Simulation summary

With rSCAN, we obtain for Ge3Sn3N8 (space group R-3m) (+1% biaxial strain in the (11-20) plane) a mh* (harmonic average over directions) of 0.713 m₀.

With RPBE, we obtain for Ca3AsSb (space group Pmm2) (under biaxial strain of +2% in the (001) plane, other dimensions fixed) (remark: doubtful) a mh* (harmonic average over directions) of 0.784 m₀.

Calculations on AlB7N8 (space group Imm2) (at a pressure of 8 GPa) with DFT (LDA) (remark: doubtful) yield a mh* (harmonic average over directions) of 1.302 m₀.

Calculations on ZrP2S6 (space group Fdd2) ((100) biaxial strain, ε = +2.4%) with DFT-PBEsol yield a mh* (harmonic average over directions) of 1.444 m₀, an energy relative to the unstrained structure of 3.506 meV per atom and an average of the two in-plane principal stresses (tension taken as positive) of 0.907 GPa.

Calculations on ordered Cd0.2Zn0.8S (space group P3m1) ((0001) biaxial strain, ε = +1%) with DFT-r2SCAN yield a mh* (harmonic average over directions) of 0.684 m₀, an energy relative to the unstrained structure of 1.635 meV per atom and an average of the two in-plane principal stresses (tension taken as positive) of 1.299 GPa.

With DFT-PBE, we obtain for ordered Cd0.75Zn0.25S (space group Pm) ((001) biaxial strain, ε = +1%) a mh* (harmonic average over directions) of 0.333 m₀.

Calculations on Ga2HgSr2O6 (space group R-3m) (keeping the Ba2HgGa2O6 lattice) with DFT-PBEsol (remark: doubtful) yield a mh* (harmonic average over directions) of 1.290 m₀.

With DFT-PBEsol, we obtain for SnTiZn2O6 (space group R3) (uniaxial [0001] strain of +0.5%) (remark: doubtful) a mh* (harmonic average over directions) of 2.639 m₀.